First-principles data

Compound, Space group, System, Functional, Result
cubic Y2CuGa, "Fm-3m, #225", -, r²SCAN, lattice constant a 7.059 Å; density 5.873 g/cm³; mean distance to the nearest neighbour 3.057 Å
tetragonal ordered Mg0.4Hg0.2Zn0.4Te, "I-4m2, #119", at 1.5 GPa, r²SCAN, lattice constant a 4.428 Å; lattice constant c 31.54 Å; density 5.467 g/cm³; mean distance to the nearest neighbour 2.692 Å; mean distance from the Te site to its 4 nearest neighbours 2.720 Å
trigonal LaAl2Si2, "P-3m1, #164", biaxially strained by +1% in the (0001) plane, r²SCAN, lattice constant a 4.268 Å; lattice constant c 6.989 Å; density 3.751 g/cm³; mean distance to the nearest neighbour 2.645 Å; shortest distance from Si to its first shell of neighbours 2.525 Å; longest distance from Si to its first shell of neighbours 2.542 Å
tetragonal ordered Cd0.25Zn0.75Te, "P-4m2, #115", -, r²SCAN, lattice constant a 4.390 Å; lattice constant c 12.51 Å; density 5.639 g/cm³; mean distance to the nearest neighbour 2.676 Å
LiMgTeI, R3m, -, r²SCAN, lattice constant a 4.557 Å; lattice constant c 22.31 Å; density 3.548 g/cm³; mean distance to the nearest neighbour 2.762 Å
Be3Zn3S5Se, P3m1, -2% biaxial strain in the (0001) plane, r²SCAN, lattice constant a 3.584 Å; lattice constant c 18.29 Å; density 3.775 g/cm³; mean distance to the nearest neighbour 2.186 Å; shortest distance from Zn to its first shell of neighbours 2.269 Å; longest distance from Zn to its first shell of neighbours 2.349 Å
orthorhombic Ti3Pt2PdZn2Al, "Amm2, #38", -, r²SCAN, lattice constant a 2.823 Å; lattice constant b 12.89 Å; lattice constant c 7.419 Å; density 9.813 g/cm³; mean distance to the nearest neighbour 2.639 Å
VMo2CrO6, R3, at 4 GPa, r²SCAN, lattice constant a 4.614 Å; lattice constant c 15.68 Å; density 6.735 g/cm³; mean distance to the nearest neighbour 1.971 Å; shortest distance from Cr to its first shell of neighbours 1.959 Å; longest distance from Cr to its first shell of neighbours 2.036 Å
tetragonal CaSn2S3, "I4/mmm, #139", -, GGA-PBEsol, lattice constant a 4.040 Å; lattice constant c 17.22 Å; density 4.417 g/cm³; mean distance to the nearest neighbour 2.827 Å; shortest distance from Ca to its first shell of neighbours 2.817 Å; longest distance from Ca to its first shell of neighbours 2.857 Å
monoclinic InGa2Te2Se, "Cm, #8", biaxially strained by +3% in the (001) plane, r²SCAN+D3(BJ), lattice constant a 17.95 Å; lattice constant b 4.192 Å; lattice constant c 10.86 Å; density 5.084 g/cm³; mean distance to the nearest neighbour 2.573 Å; shortest distance from Se to its first shell of neighbours 2.460 Å
rhombohedral BSe, "R-3m, #166", -, r²SCAN+D3(BJ), lattice constant a 3.251 Å; lattice constant c 21.16 Å; density 4.617 g/cm³; mean distance to the nearest neighbour 1.885 Å; shortest distance from Se to its first shell of neighbours 2.090 Å; longest distance from Se to its first shell of neighbours 2.090 Å
orthorhombic Mg3SSe2, "Immm, #71", -, r²SCAN, lattice constant a 3.803 Å; lattice constant b 5.389 Å; lattice constant c 11.43 Å; density 3.728 g/cm³; mean distance to the nearest neighbour 2.660 Å